crystal	system	method	remark	BDE at 0 K [eV]
O atom loss from gaseous Nb(O)H2 to form NbH2	-	CCSD(T)//ωB97X-D3(BJ)	not checked against measurements; some of this molecule's thresholds have a large triples correction	7.95
gas-phase dissociation InHMeCl → InHCl + CH3	-	CCSD(T)//ωB97X-D3(BJ)	not checked against measurements	2.71
gas-phase dissociation Zr(OMe) → Zr + OCH3	-	B2GP-PLYP-D3(BJ)//ωB97X-D3(BJ)	not checked against measurements; spin-contaminated; an atom's spin-orbit lowering may be too small	4.83
H atom loss from gaseous SiH2(NSi2H6) to form SiH(NSi2H6)	-	r2SCAN-D4//ωB97X-D3(BJ)	not checked against measurements	2.55
the gas-phase dissociation SiMe3(NiPr2) → SiMe2(NiPr2) + CH3	-	B2GP-PLYP-D3(BJ)//ωB97X-D3(BJ)	not checked against measurements	3.76
the gas-phase dissociation SnH(NH2)3 → SnH(NH2)2 + NH2	-	B2GP-PLYP-D3(BJ)//ωB97X-D3(BJ)	not checked against measurements	3.12
H atom loss from gaseous Si2HCl5 to form Si(SiCl3)Cl2	parent molecule: pentachlorodisilane	B2GP-PLYP-D3(BJ)//ωB97X-D3(BJ)	not checked against measurements	3.64
gas-phase dissociation Al(NMe2) → Al + NMe2	-	ωB97M-V//ωB97X-D3(BJ)	not checked against measurements	3.80
gas-phase dedimerization of (InH3)2 to 2 InH3	-	CCSD(T)//ωB97X-D3(BJ)	not checked against measurements	0.95
gas-phase dissociation SiH(vinyl) → SiH + C2H3	-	CCSD(T)//ωB97X-D3(BJ)	not checked against measurements	3.60
gas-phase dissociation SbMe3 → SbMe2 + CH3	-	r2SCAN-D4//ωB97X-D3(BJ)	not checked against measurements	2.29
cleavage of the NbF4–NCO bond in gas-phase NbF4(NCO)	-	r2SCAN-D4//ωB97X-D3(BJ)	not checked against measurements	3.98
the gas-phase dissociation SiFBr3 → SiBr3 + F	-	CCSD(T)//ωB97X-D3(BJ)	not checked against measurements	6.45
cleavage of the GaF2–OH bond in gas-phase GaF2(OH)	-	CCSD(T)//ωB97X-D3(BJ)	not checked against measurements	4.36
gas-phase dissociation In(NMe2) → In + NMe2	-	r2SCAN-D4//ωB97X-D3(BJ)	not checked against measurements	2.33
Cl atom loss from gaseous TiCl4 to form TiCl3	-	r2SCAN-D4//ωB97X-D3(BJ)	not checked against measurements	4.15
cleavage of the Mo(CO)2(NH3)–CO bond in gas-phase Mo(CO)3(NH3)	-	B2GP-PLYP-D3(BJ)//ωB97X-D3(BJ)	not checked against measurements; a ground state's spin is unsure	2.69
gas-phase dissociation SnF4(PMe3) → SnF4 + PMe3	-	B2GP-PLYP-D3(BJ)//ωB97X-D3(BJ)	not checked against measurements	1.49
cleavage of the Mo(CO)(NH3)–CO bond in gas-phase Mo(CO)2(NH3)	-	B2GP-PLYP-D3(BJ)//ωB97X-D3(BJ)	not checked against measurements; a ground state's spin is unsure	2.45
cleavage of the Si2H5–SiH3 bond in gas-phase Si3H8	-	B2GP-PLYP-D3(BJ)//ωB97X-D3(BJ)	not checked against measurements	3.16
gas-phase dissociation SeCl(NEtMe) → SeCl + NEtMe	-	CCSD(T)//ωB97X-D3(BJ)	not checked against measurements	2.39
gas-phase dissociation La(iPr-fmd)2 → La(iPr-fmd) + iPr-fmd	iPr-fmd: N,N'-diisopropylformamidinato	B2GP-PLYP-D3(BJ)//ωB97X-D3(BJ)	not checked against measurements; a ground state's spin is unsure	4.92
gas-phase dissociation Hf(vinyl)(OMe)3 → Hf(vinyl)(OMe)2 + OCH3	-	B2GP-PLYP-D3(BJ)//ωB97X-D3(BJ)	not checked against measurements	5.37
the gas-phase dissociation RhF2(NH2) → RhF2 + NH2	-	CCSD(T)//ωB97X-D3(BJ)	not checked against measurements; a ground state's spin is unsure	1.89